beta-Ga2O3 (C2/m), N on O's site next to a vacancy of Ga, charge -1, spin 1/2, on the Ga site with 4 O at a mean 1.84 Å and the O site with 3 Ga at a mean 1.87 Å, about C1 symmetry, nucleus: Ga with 6 O at 1.89 to 2.14 Å, 4.28 Å from the atom with the most spin
functional: PBEsol on HSE06 geometries
remark: this charge is never the stable one; the isotropic part lacks core polarization
⁶⁹Ga isotropic hyperfine coupling: 12.9 MHz
⁶⁹Ga anisotropic hyperfine parameter b (A∥ = a + 2b): 1.51 MHz

wurtzite GaN (P6₃mc), vacant gallium site, charge 0, spin 3/2, about C3v symmetry, nucleus: Ga with 4 N at 1.91 to 1.97 Å, 1.91 Å from the atom with the most spin, mean of 3 alike
functional: PBEsol on HSE06 geometries
remark: the isotropic part lacks core polarization
⁶⁹Ga isotropic hyperfine coupling: -23.8 MHz
⁶⁹Ga anisotropic hyperfine parameter b (A∥ = a + 2b): 0.23 MHz

monoclinic ZnGaInO₄ (P2/m), complex of indium-site tungsten and a vacant zinc site, Ga and Zn ordered in rows, charge +2, spin 1/2, on the In site with 6 O at a mean 2.19 Å, about C1 symmetry, nucleus: Ga with 4 O at 1.85 to 1.88 Å, 2.54 Å from the atom with the most spin
functional: DD-PBE0 on HSE06 geometries
remark: not fully relaxed; the isotropic part lacks core polarization
⁶⁹Ga isotropic hyperfine coupling: -48.9 MHz
⁶⁹Ga anisotropic hyperfine parameter b (A∥ = a + 2b): 0.76 MHz